Calculated properties

## single Cl adatom on clean MgO(100)
PBEsol results
remark: the same calculation in r2SCAN+rVV10 missed its lab check on barriers
minimum activation energy for surface diffusion by hopping: 0.226 eV